Computed values

At the HSE06 level, a vacancy of C next to a vacancy of Si in 3C-SiC (F-43m) (in its lowest form at each charge) (remark: not checked against measurements) shows a hydrostatic strain-induced shift in formation energy for charge state q = -1 at ΔV/V = -1.5%, with EF at the valence band maximum of -40 meV, a hydrostatic strain-induced shift in formation energy for charge state q = -1 at ΔV/V = +1.5%, with EF at the valence band maximum of 16 meV, a change in defect formation energy at -2% biaxial strain in the (001) plane, most favorable orientation, charge state -1, Fermi level at the VBM of -341 meV, a change in defect formation energy at +2% biaxial strain in the (001) plane, most favorable orientation, charge state -1, Fermi level at the VBM of -285 meV, a change in defect formation energy at -1% strain under uniaxial stress along [110] for charge state -1, most favorable orientation, Fermi level at the VBM of -150 meV and a change in defect formation energy at +1% strain under uniaxial stress along [110] for charge state -1, most favorable orientation, Fermi level at the VBM of -76 meV.
At the HSE06-D3(BJ)//r2SCAN+rVV10 level, the reaction [CH3S]* + Hf(NMe2)4 → NMe2* + [CH3S]Hf(NMe2)3 (Hf(NMe2)4 = tetrakis(dimethylamido)hafnium) at a full inhibitor layer of methanethiol (bound by MeSH + OH* → CH3S* + H2O; 3.3 per nm²) on a-HfO2 (6.7 OH/nm²) (slab cell with a surface area of 1.19 nm²) (remark: not checked against measurements; one patch of a glass that a learned potential made) shows a reaction energy to the adsorbed products, relative to the separated reactants of -1.09 eV.
According to PBEsol, Ru5 cluster on freestanding monolayer MoS2 with one in 16 top S atoms missing (lowest total energy among the structures sampled, no cluster-surface reaction) (remark: the same calculation in r2SCAN+rVV10 missed its lab check; each separated part has a vacancy of its own; rests on an intact structure that is metastable against reacting with the surface) has an E_detach (one atom to an isolated adatom) of 0.56 eV.
According to binary-encounter-Bethe (BEB) theory on Hartree-Fock orbitals with an ωB97M-V threshold, gaseous OCH2CF3 (name: 2,2,2-trifluoroethoxyl radical) (remark: not checked against measurements) has a peak position of the electron-impact ionization cross section of 114 eV.
At the PBE0-D3(BJ)//ωB97X-D3(BJ) level, cleavage of the CF3CHCF3–H bond in gas-phase CF3CH2CF3 (parent molecule: 1,1,1,3,3,3-hexafluoropropane) (remark: not checked against measurements) shows a BDE at 0 K of 4.31 eV.
At the PBEsol ΔSCF on HSE06 geometries level, an Al atom (bonded to 5 O at 1.82 to 1.97 Å; 1.6 Å from the defect's centre; 0.1 Å into the amorphous HfO2 from the interface) at an O vacancy (charge +1; spin moment 1 μB; 1.7 Å into the amorphous HfO2 from the interface) in a stack of amorphous HfO2 on amorphous Al2O3 (remark: atoms' shifts narrowly missed their lab check; one small model of the interface; includes a wider rearrangement of the stack; the carrier is trapped on other atoms nearby; the frozen core made Al's shifts 12% off in test molecules; the band offset between the layers probably has the wrong sign) shows an Al 2p binding energy shift due to initial-state effects, relative to the line averaged over the interior of the amorphous Al2O3 before the defect is introduced of 0.69 eV and a final-state term in ΔEB(Al 2p), taking the interior mean of the defect-free amorphous Al2O3 as zero of -0.29 eV.
At the ωB97M-V/SMD//B3LYP-D4 level, Si-N cleavage in SiH(NH2)2-NHSiH3 (cluster model of H-rich nitride or polysilazane, etchant: OH⁻, solvent: water) (3 additional explicit water molecules, 1 M etchant, associative mechanism) (remark: this method missed its lab check; ωB97M-V's Si-N barriers are far below those from measured etch rates) shows a gas-phase electronic term ΔE‡_gas of the Gibbs energy of activation at 25 °C of -47.3 kJ/mol, an implicit solvation contribution to the free energy barrier at 25 °C of 26.9 kJ/mol, a zero-point component ΔE_ZPE of the Gibbs activation energy at 25 °C of 14.3 kJ/mol, a thermal enthalpy part of the Gibbs energy barrier at 25 °C of -7.7 kJ/mol and a −TΔS‡ at 25 °C of 70.4 kJ/mol.
According to rev-vdW-DF2, a 3-atom Cu cluster on bare GaAs(110) (lowest form found, unreacted with the surface) (remark: the same calculation in r2SCAN+rVV10 missed its lab check; an atom lies within the surface) has an E_detach (one atom to an isolated adatom) of 0.44 eV.
At the DD-RSH-CAM level, a substitutional sulfur impurity at the oxygen site (S_O) in cubic yttrium oxide (remark: the host's gap may be too wide) shows a (2+/0) charge transition level above the VBM of 2.78 eV and a (2+/0) charge transition level below the CBM of 4.30 eV.
At the r2SCAN+rVV10 on r2SCAN geometries level, interstitial Cu in amorphous Ta2O5 (net charge +1, mean of the cells) (remark: not checked against measurements; a learned potential made the glass) shows a diffusion barrier for 10 Å of travel starting at the global-minimum site of 0.93 eV.
According to r2SCAN, the 12 O atoms (those within 4 Å of the defect) at an O vacancy (charge 0; the missing O was bonded to 1 Ga and 2 Zn; nearest metals Ga at 1.4 Å, Zn at 1.8 Å, Ga at 2.9 Å, Zn at 3.1 Å and Ga at 3.8 Å) in amorphous InGaZnO4 of low density (5.53 g/cm³) (remark: not checked against measurements; a learned potential made the glass) has an initial-state contribution to the mean oxygen 1s binding-energy shift from the same atoms in the absence of the defect of -0.12 eV.
At the PBE0-D3(BJ)//ωB97X-D3(BJ) level, the gas-phase dissociative ionization e⁻ + TaO(OMe)2 → Ta(OMe)2 + O⁺ + 2 e⁻ (remark: not checked against measurements; a ground state's spin is unsure) shows an Eth (thermochemical, 0 K) of 21.57 eV.